Simulation summary

formula; space group; functional; result; measured
intermetallic Ca2IrGa7; P-4m2; r2SCAN; formation energy -0.46 eV/atom; -
C30H26F8N4O2; P-1; r²SCAN+rVV10; "shortest H–O distance 1.00 Å; shortest H–N distance 1.04 Å; shortest C–H distance 1.08 Å; shortest C–N distance 1.33 Å; shortest C–F distance 1.34 Å; closest C–C contact distance 1.38 Å"; -
intermetallic SrPdPt2Ga2; P-3m1; r2SCAN; "reflectivity at 450 nm 56 %; reflectivity at 550 nm 55 %; reflectivity at 633 nm 54 %; reflectivity at 650 nm 57 %"; -
intermetallic Ir2ZrGa; I4/mmm; r2SCAN; DOS(E_F) 0.23 per eV per atom; -
intermetallic In2Ga4Sn3; C2/m; r2SCAN; "mean Bader effective charge Q_B of In 0.18 e; mean Bader effective charge Q_B of Ga -0.10 e; mean Bader effective charge Q_B of Sn 0.01 e"; -
RbTlMgCl4 (rubidium thallium magnesium chloride); P2_1/m; r²SCAN+rVV10; "average atomic basin volume of rubidium from Bader analysis 28.9 Å^3; average atomic basin volume of thallium from Bader analysis 30.7 Å^3; average atomic basin volume of magnesium from Bader analysis 5.8 Å^3; average atomic basin volume of chlorine from Bader analysis 35.3 Å^3"; -
intermetallic CaY4Pt5; P4/mmm; r2SCAN; "3d-projected local density of states at the Fermi level per eV per calcium atom 0.34; 4d-projected local density of states at the Fermi level per eV per yttrium atom 0.51; 5d-projected local density of states at the Fermi level per eV per platinum atom 0.19"; -
Na4CoO3 (sodium cobalt oxide); Cc; HSE06; "max. abs. magnetic moment per Co atom (within atomic spheres) 2.42 μB; max. abs. magnetic moment per O atom (within atomic spheres) 0.16 μB"; -
Hf6Al6N (hafnium aluminum nitride); Fd-3m; r2SCAN; "shortest Hf–N distance 2.29 Å; closest Al–Al contact distance 2.65 Å"; -
Ce2O3; Ia-3; r²SCAN+U; "formation energy relative to the convex hull 0.0 meV per atom; density ρ 6.16 g/cm³"; density 6.2 g/cm³ (cubic, 298 K)
BiPdCl6 (bismuth palladium chloride); C2/m; r²SCAN+rVV10; formation energy -0.84 eV/atom; -
Cs3In2Cl9 (cesium indium chloride); R-3c; r²SCAN+rVV10; "elastic stiffness C11 36.4 GPa; elastic stiffness C12 12.9 GPa; elastic stiffness C13 9.0 GPa; elastic stiffness C33 30.6 GPa; elastic stiffness C44 7.8 GPa; elastic stiffness C14 0.3 GPa"; -
V2O3F3; C2; r²SCAN+U; "shortest V–O distance 1.62 Å; shortest V–F distance 1.82 Å"; -
Nb5Ga3; I4/mcm; r2SCAN; "elastic stiffness C11 334 GPa; elastic stiffness C12 88.4 GPa; elastic stiffness C13 117 GPa; elastic stiffness C33 274 GPa; elastic stiffness C44 94.0 GPa; elastic stiffness C66 103 GPa"; -
I2O6Ra; C2/c; r2SCAN; conduction-band effective mass 1.10 mₑ; -
intermetallic Mg3HfPt2; Pmc2_1; r2SCAN; "imaginary part of the interband dielectric function at 3 eV 9.5; imaginary part of the interband dielectric function at 5 eV 6.8"; -